Computed values

Within PET-MAD-S 1.6 (machine-learned potential), HfO2 (space group Pbca) is found to have a relative energy vs. the Pca21 polymorph of -12.34 meV atom⁻¹.